Formula & Space group & Functional & Result \\
\hline
CsMnBr3 & P63/mmc & r2SCAN+U+rVV10 & n(Cs 5p) per atom summed over filled states 6.0; occupied Cs 5p band centre relative to the VBM -7.05 eV; n(Mn 3d) per atom summed over filled states 5.2; occupied Mn 3d band centre relative to the VBM -3.15 eV; n(Br 4p) per atom summed over filled states 5.6; occupied Br 4p band centre relative to the VBM -1.84 eV \\
RbBeTiSe3 & P21/m & r2SCAN+rVV10 & n(Rb 4p) per atom summed over filled states 6.0; DOS-weighted average of E − E_F over occupied Rb 4p states -12.04 eV; n(Ti 3d) per atom summed over filled states 2.7; DOS-weighted average of E − E_F over occupied Ti 3d states -2.47 eV; n(Se 4p) per atom summed over filled states 4.7; DOS-weighted average of E − E_F over occupied Se 4p states -3.46 eV \\
Ba2Mn(AsO4)2 & P2_1/c, #14 & r2SCAN+U & n(Ba 5p) per atom summed over filled states 5.9; occupied Ba 5p band centre relative to the VBM -11.52 eV; n(Mn 3d) per atom summed over filled states 5.2; occupied Mn 3d band centre relative to the VBM -2.13 eV; n(As 4s) per atom summed over filled states 0.5; occupied As 4s band centre relative to the VBM -8.97 eV \\
Sc4GeN3 & P6_3/mmc, #194 & DFT-r2SCAN & n(N 2p) per atom summed over filled states 4.2; DOS-weighted average of E − E_F over occupied N 2p states -4.01 eV \\
CeTi2O6 & C2/c, #15 & DFT-r2SCAN & n(O 2p) per atom summed over filled states 4.8; occupied O 2p band centre relative to the VBM -1.96 eV \\
Cr4Mn2Al3C3 & C2/c, #15 & DFT-r2SCAN & n(C 2p) per atom summed over filled states 3.3; DOS-weighted average of E − E_F over occupied C 2p states -4.69 eV \\
KVHBP2O9 & P-1, #2 & r2SCAN+U & n(B 2p) per atom summed over filled states 1.1; occupied B 2p band centre relative to the VBM -8.32 eV; n(P 3p) per atom summed over filled states 1.1; occupied P 3p band centre relative to the VBM -6.93 eV; n(O 2p) per atom summed over filled states 5.0; occupied O 2p band centre relative to the VBM -4.67 eV \\
Y6ZnTe5 & C2/m, #12 & r2SCAN+rVV10 & n(Te 5p) per atom summed over filled states 4.6; DOS-weighted average of E − E_F over occupied Te 5p states -4.30 eV \\